Computed values

the intermediate in the aqueous cleavage of the Si-H bond of SiH(GeH3)(OH)-H (a cluster model of SiGe) by water (3 further explicit waters, in pure water, associative path; at this point: adduct) was studied in B3LYP-D4/C-PCM, where its r(Si–H_leaving) equals 1.490 angstrom.
the gas-phase conversion of SiHCl2NH2 to SiCl2(NH2)2 via protonolysis by NH3 with release of H2 was studied in ωB97X-D3(BJ), where its reacting Si-H bond length in reactant 1 equals 1.47 angstrom, its first-reactant Mayer bond order for the Si–H bond that undergoes reaction equals 0.96, its Si Hirshfeld charge (first reactant) equals 0.39 e, its second reactant's reacting H–N bond length equals 1.01 angstrom and its MBO of the reacting H–N bond in reactant 2 equals 1.00.
the first transition state in the aqueous cleavage of the Si-H bond of SiH2(CH3)-H (a cluster model of hydrogen-rich SiC or SiCO) by HF2⁻ (3 further explicit waters, etchant at 1 mol/L, associative path; at this point: Si-F forms) was studied in B3LYP-D4/C-PCM, where its r(Si–H_leaving) equals 1.541 angstrom, its abs(ν_imag) equals 116 1/cm, its Si···F distance for the bond being formed equals 2.234 angstrom and its angle between the forming bond and the leaving-group bond equals 174 °.
Within B3LYP-D4/C-PCM, the second transition state in the aqueous oxidation of the Si-H bond of Si(SiH3)2(OH)-H (a cluster model of silicon) by H2O2 with HCl (3 further explicit waters, etchant at 1 mol/L, its parts already together, multistep oxidation; at this point: H transfer) is found to have a r(Si–H_leaving) of 1.475 angstrom and an abs(ν_imag) of 272 1/cm.